First-principles data

an isolated pair of neutral Sb and Hf atoms, lowest electronic state found, relative to the separate atoms
functional: scalar-relativistic LDA
remark: not checked against measurements; lacks spin-orbit coupling, which matters here
interatomic potential at 1.8 Å: 6.831 eV
interatomic potential at 2 Å: -0.056 eV
interatomic potential at 2.2 Å: -3.076 eV
interatomic potential at 2.4 Å: -4.067 eV

the gas-phase dissociative electron attachment e⁻ + Zn(CH2Ph)Cl → ZnCl⁻ + CH2Ph
functional: B2GP-PLYP-D3(BJ)//ωB97X-D3(BJ)
remark: not checked against measurements; spin-contaminated
reaction threshold energy from thermochemistry at 0 K: 0.65 eV

InGaZnO4 (space group P2/m), indium–oxygen divacancy (VIn–VO), Ga/Zn row ordering, q = -1, O site coordinated by 1 Zn (1.98 Å) and 3 In (2.15–2.17 Å), In site coordinated by 6 O (2.15–2.21 Å)
functional: r²SCAN
net Bader charge of one oxygen atom located 2.4 Å from the centre of the defect: -1.26 e
net Bader charge of one oxygen atom located 2.5 Å from the centre of the defect: -1.26 e
In Bader charge averaged over 2 atoms located 2.7 Å from the center of the defect: 1.87 e
O Bader charge averaged over 2 atoms located 2.8 Å from the center of the defect: -1.29 e
net Bader charge of one oxygen atom located 2.9 Å from the centre of the defect: -1.29 e
net Bader charge of one zinc atom located 2.9 Å from the centre of the defect: 1.27 e

1T-TiTe2 (space group P-3m1), r2SCAN structure
functional: HSE06 + Boltzmann transport with a constant relaxation time
remark: the same calculation in r2SCAN missed its lab check on Hall coefficients for a constant mean free path; without dispersion, so weakly bound layers or chains may lie too far apart; the lattice has imaginary phonons at 295 K in one or more functionals; the mean Hall coefficient's sign depends on the scattering that is assumed; so anisotropic that a polycrystal's value can lie far from the mean
weak-field ordinary Hall coefficient at 295 K with the magnetic field along the a axis: -29.2 ×10⁻¹⁰ m³/C
low-field ordinary Hall coefficient R_H at 295 K for B ∥ c: 41.0 ×10⁻¹⁰ m³/C
orientationally averaged weak-field ordinary Hall coefficient at 295 K: -5.82 ×10⁻¹⁰ m³/C

O vacancy with added F near the amorphous HfO2/amorphous In2O3 interface, 1.3 angstroms inside the In2O3 (amorphous) from interface 1
functional: HSE
remark: one site in one model; a nearby site is lower; a lower state of another sort isn't counted; a lower structure may be missing; not checked against measurements
energy released on binding a free F atom, with the Fermi level at the valence-band maximum of amorphous In2O3: 2.28 eV
E_bind of F (isolated-atom reference, positive = stable against loss of the atom), E_F at mid-gap of amorphous In2O3: 3.30 eV
energy released on binding a free F atom, with the Fermi level at the conduction-band minimum of amorphous In2O3: 4.32 eV

Si(111), with one CH3 on each top Si atom, etch step (*Si)3Si(CH3) + H2O(g) → (*Si)3Si(OH) + CH4(g) (H2O replacing CH3), simulation cell with a 1.15 nm² cross-section parallel to the surface
functional: HSE06-D3(BJ)//r2SCAN+rVV10
remark: r2SCAN+rVV10 missed its lab check on barriers
activation energy E_a, referenced to the adsorbed state: 2.85 eV
energy of the TS referenced to the separated reactants: 2.75 eV
reverse activation energy from the adsorbed products: 3.69 eV
overall activation energy with desorption included, taken as the largest climb from any state to a later one: 2.85 eV

amorphous In-Zn-O with In:Zn = 1:1, In atom (neighbours O at 2.07, 2.09, 2.10 and 2.23 Å; H at 1.95 Å; nearest metal In at 3.11 Å; 1.95 Å from the defect) at interstitial H (charge -1; as H on metal; nearest metals In at 2.0 Å, In at 2.0 Å, Zn at 2.8 Å, In at 2.9 Å and In at 3.8 Å)
functional: LAK on r2SCAN geometries
remark: such values missed their lab check, which had only other elements; a learned potential made the glass; usually not the lowest form at this charge
quadrupole coupling constant C_Q of ¹¹⁵In: -151 MHz
η_Q: 0.69

amorphous oxide with a metal composition of In:Ga:Zn = 1:3:6, In atom (neighbours O at 2.08, 2.10, 2.19, 2.23, 2.25 and 2.30 Å; nearest metal Ga at 3.02 Å; 5.0 Å from the defect) at an O vacancy (charge +1; the missing O was bonded to 1 Ga and 2 Zn; nearest metals Zn at 1.7 Å, Ga at 1.7 Å, Zn at 2.3 Å, Zn at 2.6 Å and Ga at 3.3 Å)
functional: LAK on r2SCAN geometries
remark: not checked against measurements; a learned potential made the glass; the isotropic part lacks core polarization; this form is never the stable one in HSE06
Fermi contact term for ¹¹⁵In: 22.8 MHz
¹¹⁵In hyperfine coupling tensor principal component (smallest in magnitude): 21.4 MHz
intermediate-magnitude principal value of the ¹¹⁵In hyperfine tensor: 21.7 MHz
¹¹⁵In A-tensor principal value (largest by absolute value): 25.3 MHz

yttrium-doped wurtzite Al0.67Sc0.33N (8.33% of cation sites), (0001) film, equibiaxial strain -3%, one SQS realization, cell contents Al28Sc16Y4N48
functional: r²SCAN
remark: the same calculation in r2SCAN+rVV10 missed its lab check
ion-clamped dielectric constant perpendicular to c: 5.19
ε_zz^∞ (z ∥ c): 5.32

amorphous oxide with a metal composition of In:Ga:Zn = 2:1:1, O atom (bonded to 2 Ga and 2 Zn; 3.79 Å from the defect) at an O vacancy (charge +2; the missing O was bonded to 2 In and 2 Zn; nearest metals Zn at 2.2 Å, Zn at 2.4 Å, In at 2.5 Å, In at 2.7 Å and Ga at 2.9 Å)
functional: r²SCAN
remark: such values missed their lab check; a learned potential made the glass; includes a lasting rearrangement of the glass
NQCC C_Q for ¹⁷O: 2.74 MHz
η_Q: 0.76

product complex of the gas-phase protolysis Mo(CH2CHCH2)Cp(CO)2 + HI → MoCpI(CO)2 + CH3CHCH2, spin-zero state
functional: PBE0-D3(BJ)//ωB97X-D3(BJ)
remark: not checked against measurements
enthalpy change from the free reactants at 298 K: -91.1 kJ/mol

non-polar orthorhombic (Pbcn) Hf0.5Zr0.5O2 with Sc on 6.25% of the cation sites and compensating vacancies on 1.56% of the O sites, clamped to the polar phase's (001) plane at -3% biaxial strain, in its own lowest orientation, one quasi-random Hf15Zr15Sc2O63 cell
functional: HSE06 on r2SCAN+rVV10 geometries
remark: not checked against measurements
ΔE relative to the polar Pca2_1 film: -22.7 meV per formula unit

dissociation of adsorbed SiClCH3 into adsorbed CH3 and SiCl on the Si-terminated Mo3Si(110) surface
functional: rev-vdW-DF2
remark: not checked against measurements
ΔE_rxn (species adsorbed separately): 0.26 eV

interstitial Ga atom in organosilicate glass (SiCOH) with 25% CH2 bridges, q = +1, E_F = E_g/2 above the VBM, average of the lowest-energy sites of all cells
functional: r2SCAN+rVV10 on r2SCAN geometries
remark: not checked against measurements; the glass is a bond-switching model
E_sol vs. bulk Ga: 1.54 eV
incorporation energy relative to an isolated Ga atom: -1.49 eV

gas-phase reaction SiF3(OEt) → SiF3(OH) + C2H4
functional: CCSD(T)//PBE0-D3(BJ)
remark: not checked against measurements
Δ‡H at 298 K (one step): 250.8 kJ/mol

the first transition state in the aqueous cleavage of the Si-H bond of SiH(SiH3)2-H (a cluster model of silicon) by water (helped by F⁻), 3 further explicit waters, etchant at 1 mol/L, associative path; at this point: Si-O forms and 2 H transfers
functional: B3LYP-D4/C-PCM
silicon–hydrogen separation along the bond to the leaving group: 1.558 Å
absolute value of the imaginary frequency: 283 cm⁻¹
r(Si–O, forming): 2.141 Å
attack angle relative to the bond to the leaving group: 178 degrees

H:Si0.5Ge0.5(100)-(2×1) with both atoms of every dimer singly H-terminated, N atom (in C6H18N3Sn; bonded to 2 C and Sn; one of 3 alike) of reacted Sn(NMe2)4 (split into C6H18N3Sn (on Ge) and C2H6N (on Si)), adsorption density 0.82 nm⁻²
functional: HSE06 ΔSCF on r2SCAN+rVV10 geometries
remark: not checked against measurements; one random arrangement of the alloy; other products may be lower
N 1s core-level shift relative to N bonded to 2 C and Sn in gas-phase Sn(NMe2)4: -1.12 eV

amorphous In-Ga-Zn oxide (In:Ga:Zn = 4:2:3), Zn atom (bonded to 5 O; to 4 O without the defect; 3.52 Å from the defect) at an O vacancy (charge +2; the missing O was bonded to 2 In, 1 Ga and 1 Zn; nearest metals Zn at 1.8 Å, Ga at 2.5 Å, In at 2.6 Å, In at 2.7 Å and Zn at 3.5 Å)
functional: r²SCAN
remark: not checked against measurements; a learned potential made the glass; the structure isn't a minimum in HSE06; without the cell's charged background, about 0.2 eV higher per unit of positive charge; with the core hole its sign may differ
Zn 1s binding energy shift in the initial-state approximation, relative to the Zn mean in the pristine film: -0.44 eV
Zn 1s binding energy shift without final-state effects, relative to the same atom in the absence of the defect: -0.80 eV

Mo(C6H6)(CO) on O-precovered Mo(110) (8.0 O/nm²), 1.12 nm² of surface per periodic cell
functional: optB88-vdW//rev-vdW-DF2
remark: the same calculation in rev-vdW-DF2 missed its lab check on clean surfaces; the layer rearranges into a higher form than its reference, and a lower one may exist; close to its periodic image, so may depend on the cell's size; it binds differently on the clean surface
adsorption energy relative to that on the clean surface (positive = destabilized): 1.30 eV

zinc-blende GaP (space group F-43m), vacancy on P's site, charge +3, no free-carrier scattering, 1e20 defects/cm³
functional: PBEsol (partly with r2SCAN force constants) + T-matrix and Boltzmann transport
remark: the same calculation in r2SCAN missed its lab check on dopants that give free carriers; the defect's scattering is probably a little low; a lower structure may have been missed; this charge state may not be the stable one
thermal conductivity (lattice part, 200 K): 34.3 W m-1 K-1
thermal conductivity (lattice part, 400 K): 20.3 W m-1 K-1
thermal conductivity (lattice part, 600 K): 15.0 W m-1 K-1

gas-phase dissociative ionization e⁻ + Si(nPr)(OMe) → Si(nPr)⁺ + OCH3 + 2 e⁻
functional: CCSD(T)//ωB97X-D3(BJ)
remark: not checked against measurements
reaction threshold energy from thermochemistry at 0 K: 11.44 eV

Co at the Cu(111)/Ta-terminated rock-salt TaN(111) coincidence interface, areal solute density 1/0.72 nm⁻², commensurate 13:9 surface cells, θ = 13.9°, ε(TaN) = -2.3%, -2.3%
functional: RPBE
remark: not checked against measurements; an idealized interface, with no sites tried inside the TaN; the partner has distorted
segregation energy at the most stable site, relative to a substitutional site in bulk Cu (negative = favorable segregation): -0.38 eV

OH adsorbed on fluorinated monoclinic HfO2(001), with 7.6 bridging F per nm², coverage 0.95 per nm², intact
functional: r2SCAN+rVV10
remark: one of several forms of this termination; the surface is metastable, as it has a lower form
shortest adsorbate–surface O–Hf distance: 2.11 Å
largest change in O–H bond distance upon adsorption: -0.006 Å

amorphous In-Zn-O with In:Zn = 1:5, Zn atom (bonded to 3 O and 1 H; to 4 O without the defect; 1.98 Å from the defect) at an O vacancy holding two H (charge 0; as two H on metals; the missing O was bonded to 1 In and 3 Zn; nearest metals Zn at 2.0 Å, Zn at 2.1 Å, In at 2.4 Å, Zn at 2.6 Å and Zn at 2.6 Å)
functional: LAK on r2SCAN geometries
remark: such values missed their lab check; a learned potential made the glass
C_Q (e²qQ/h) of ⁶⁷Zn: 40.7 MHz

H-transfer step from adsorbed AlH2 to the Pt(111) surface, AlH2* → AlH* + H*
functional: r2SCAN+rVV10//rev-vdW-DF2
remark: this method puts whole depositions too far uphill; a bond is so stretched that an adsorbate may be little more than its pieces
ΔE_rxn (species adsorbed separately): -0.47 eV

(000-1) surface of 4H-SiC with H adsorbed on the remaining sites, reaction SiH2Cl* + H* → SiH2* + HCl(g) (elimination from an adsorbed fragment; the group's Cl leaves with the other site's H, and its Si atom bonds to that site) at two neighbouring top atoms (C-SiH2Cl and C-H), calculated in a cell of 0.98 square nanometers
functional: RPBE//r2SCAN+rVV10
remark: not checked against measurements
barrier height ΔE‡: 2.69 eV
reverse activation energy relative to the adsorbed products: 0.35 eV

single Cl atom inserted into amorphous Ta36Si14N50, no ZPVE, mean of per-cell values
functional: RPBE on rescaled r2SCAN geometries
remark: not checked against measurements; leaves out a cell with no converged saddle; for H in metallic glasses such barriers are mostly above the measured ones; a learned potential made the glass
per-atom permeation barrier relative to gaseous Cl2: 4.04 eV

the reaction Ru(CH3)Cp(CO)2* + O* → Ru(cyclo[CCHCHCHCH])(CH3)(CO)2* + OH* on Ru(0001)
functional: rev-vdW-DF2
remark: this method puts whole depositions too far uphill
ΔE_rxn (species adsorbed separately): -0.75 eV

Langmuir–Hinshelwood reaction of Ta(NH2)F2* with H* yielding Ta(NH2)F* and HF* on N-terminated epsilon-TaN(10-11)
functional: r2SCAN+rVV10//rev-vdW-DF2
remark: the same calculation in rev-vdW-DF2 missed its lab check; freeing the products takes more than this barrier; a reactant or product has no intact minimum
activation barrier with respect to the separately adsorbed reactants: 2.95 eV

gaseous W(NtBu)(NMe2), name: (tert-butylimido)(dimethylamido)tungsten
functional: ωB97M-V//ωB97X-D3(BJ)
remark: not checked against measurements; a ground state's spin is unsure
EA (vertical): 1.10 eV
AEA: 1.20 eV
anion vertical electron detachment energy (VEDE): 1.28 eV

interstitial O atom beneath the Ir(111) surface, least tightly bound of 3 adsorbed O per cell (5.2 per nm²), incorporated at its most favorable site up to 2.15 Å into the slab, with the others kept on the surface
functional: rev-vdW-DF2
remark: this method missed its lab check on pure metals
relative energy (on-surface oxygen taken as zero): 2.84 eV

intermediate in the aqueous cleavage of the Si-Si bond of Si(SiH3)F2-SiH3 (a cluster model of silicon) by water (helped by H3PO4), 3 further explicit waters, etchant at 1 mol/L, associative path; at this point: adduct
functional: B3LYP-D4/C-PCM
distance between the central Si and the leaving Si: 2.352 Å
new Si–O bond length: 1.707 Å
angle θ between the newly formed bond and the bond to the leaving group (LG): 118 degrees